Within r2SCAN meta-GGA, CrON (C2/m) is found to have a η_Q(Cr) of 0.20.
IrGe4(0001) grown on rhombohedral Al2O3(01-12) was studied in r2SCAN+rVV10, where its interfacial dipole energy equals 0.42 eV.
Within r2SCAN meta-GGA, PtMn3 (No. 139) is found to have an electric field gradient V_zz at Pt of -9.97 ×10²¹ V/m² and a η_Q(Pt) of 0.26.
Within r2SCAN + SOC, Cr3V4 (No. 166) is found to have a MAE density of 0.17 MJ/m³ and a magnetocrystalline anisotropy (MCA) of 0.023 meV per magnetic atom.
Within r2SCAN+rVV10 shifted to the HSE06 gap, SbICl4 (P1) is found to have a direct-transition absorption coefficient α(589 nm) of 22 per μm.
The point defect Tm_Li in Li2GeF6 (No. 136) (in the growth limit that most favours this defect) was studied in r2SCAN with HSE06 band edges, where its defect formation energy at mid-gap equals 1.26 eV.
Within r2SCAN meta-GGA, Ga3SiCN3 (Pm) is found to have a Ga rms displacement from equilibrium along a, ⟨u_a²⟩^(1/2), at 298 K of 0.056 Å, a b-axis RMS displacement of Ga at 298 K of 0.056 Å, a √⟨u_c²⟩ of Ga at 298 K of 0.055 Å, a Si rms displacement from equilibrium along a, ⟨u_a²⟩^(1/2), at 298 K of 0.051 Å, a b-axis RMS displacement of Si at 298 K of 0.051 Å and a √⟨u_c²⟩ of Si at 298 K of 0.051 Å.
Os2Ca2I (No. 194) was studied in r2SCAN+rVV10, where its electric field gradient V_zz at Os equals 8.67 ×10²¹ V/m² and its η_Q(Os) equals 0.00.
AlCaBa2 (No. 44) was studied in r2SCAN meta-GGA, where its electric field gradient V_zz at Ca equals 2.58 ×10²¹ V/m², its η_Q(Ca) equals 0.08, its unsigned quadrupole coupling constant (QCC) of Ca equals 2.55 MHz, its highest ν_NQR(Ca) equals 0.546 MHz, its electric field gradient V_zz at Al equals 1.21 ×10²¹ V/m² and its η_Q(Al) equals 0.04.
IrRhBaGe2 (No. 119) was studied in r2SCAN meta-GGA, where its electric field gradient V_zz at Rh equals 1.08 ×10²¹ V/m².
Mg23Sr6 (No. 225) was studied in r2SCAN meta-GGA, where its density of states at the Fermi energy equals 0.55 per eV per atom and its band-structure Sommerfeld coefficient γ_band equals 37.1 mJ/(mol K²).
Within r2SCAN meta-GGA, Nb14RuIr (Cmmm) is found to have an electric field gradient V_zz at Ir of 20.0 ×10²¹ V/m² and a η_Q(Ir) of 0.38.
Within r2SCAN meta-GGA, Sr2CaPt2 (P4/mbm) is found to have an electric field gradient V_zz at Pt of -17.9 ×10²¹ V/m² and a η_Q(Pt) of 0.05.
W on Nb's site in Ba2TmNbO6 (Fm-3m) was studied in r2SCAN with HSE06 band edges (remark: further charges may be stable; 4f levels left out), where its charge-state transition level (+/0) referenced to the VBM equals 3.57 eV and its charge-state transition level (+/0) under the CBM equals 0.92 eV.
a-Si-La-P-O (cation ratio Si:La:P = 54:28:18) was studied in r2SCAN+U with HSE06's shift (remark: a learned potential made the glass), where its computed optical band gap (Tauc) equals 6.607 eV and its real part of the refractive index at 633 nm equals 1.643.
MgBiAgTe3 (No. 11) was studied in r2SCAN+rVV10, where its electric field gradient V_zz at Mg equals -2.45 ×10²¹ V/m², its η_Q(Mg) equals 0.12, its unsigned quadrupole coupling constant (QCC) of Mg equals 11.8 MHz and its highest ν_NQR(Mg) equals 3.53 MHz.
Within r2SCAN + SOC, RuFe3Sc2 (No. 166) is found to have an orbital moment of Fe for c-axis magnetisation of 0.046 Bohr magnetons, an orbital moment of Ru for c-axis magnetisation of 0.025 Bohr magnetons, an orbital contribution to the Fe magnetic moment with spins oriented along the a axis of 0.048 Bohr magnetons and an orbital contribution to the Ru magnetic moment with spins oriented along the a axis of 0.011 Bohr magnetons.
Within r2SCAN meta-GGA, CdOsK2H6 (No. 164) is found to have an unsigned quadrupole coupling constant (QCC) of Os of 385 MHz and a highest ν_NQR(Os) of 193 MHz.
Ti3O3N2 (No. 8) was studied in r2SCAN meta-GGA, where its effective mass of the electron polaron equals 3.0 m_e and its m_pol (holes) equals 2.5 m_e.
Within r2SCAN meta-GGA, IrAgNaF6 (No. 163) is found to have an electric field gradient V_zz at Ir of -41.2 ×10²¹ V/m², a η_Q(Ir) of 0.04, an unsigned quadrupole coupling constant (QCC) of Ir of 813 MHz and a highest ν_NQR(Ir) of 406 MHz.
Hf2N2Se (P63/mmc) was studied in HSE06 + SOC, where its intrinsic σ/τ at 600 K equals 5.7e-06 ×10¹⁸ per Ω m s.
IrRhNiZr (No. 47) was studied in r2SCAN meta-GGA, where its electric field gradient V_zz at Ir equals -11.4 ×10²¹ V/m² and its η_Q(Ir) equals 0.75.
ZnNaRb2F6 (No. 225) was studied in HSE06 hybrid DFT, where its maximum absolute site-projected moment within Zn spheres equals 0.30 Bohr magnetons and its maximum absolute site-projected moment within F spheres equals 0.12 Bohr magnetons.
Pd2Ni5V (No. 55) was studied in r2SCAN + SOC, where its μ_orb of Pd (spins ∥ b) equals 0.011 Bohr magnetons, its orbital contribution to the V magnetic moment with spins oriented along the a axis equals -0.004 Bohr magnetons and its orbital contribution to the Pd magnetic moment with spins oriented along the a axis equals 0.010 Bohr magnetons.
PaCo2Ir (P4/mmm) was studied in r2SCAN meta-GGA, where its electric field gradient V_zz at Ir equals -21.0 ×10²¹ V/m² and its η_Q(Ir) equals 0.00.
The V_O-V_O associate in alpha-quartz GeO2 (No. 152) was studied in HSE06 hybrid DFT, where its pairing energy (Fermi energy at the conduction band edge, positive means attraction) equals 0.46 eV.
Within r2SCAN shifted to the HSE06 gap, RhMgSr2O5 (No. 36) is found to have an index of refraction n for 589 nm light of 1.61.
ZnPd6Ni2 (No. 69) was studied in r2SCAN + SOC, where its MAE density equals 0.098 MJ/m³ and its magnetocrystalline anisotropy (MCA) equals 0.038 meV per magnetic atom.
Within r2SCAN meta-GGA, Ir3Co (No. 221) is found to have an electric field gradient V_zz at Co of -0.55 ×10²¹ V/m², a highest ν_NQR(Co) of 1.19 MHz, an electric field gradient V_zz at Ir of -9.12 ×10²¹ V/m² and a η_Q(Ir) of 0.02.
Within r2SCAN+rVV10, AuRhBa2N (No. 123) is found to have an electric field gradient V_zz at Au of -3.53 ×10²¹ V/m², a η_Q(Au) of 0.00, an unsigned quadrupole coupling constant (QCC) of Au of 46.6 MHz and a highest ν_NQR(Au) of 23.3 MHz.
Within r2SCAN meta-GGA, Sr2BN2I (No. 11) (calculated at 600 K) is found to have a lattice thermal conductivity κ_l in the b direction of 1.7 W m-1 K-1.
Within r2SCAN+rVV10, Ru7B3(10-10) grown on SiO2(100) (I-42d) (remark: this method failed a lab check: work of separation) is found to have a work of separation of 1.68 J m-2.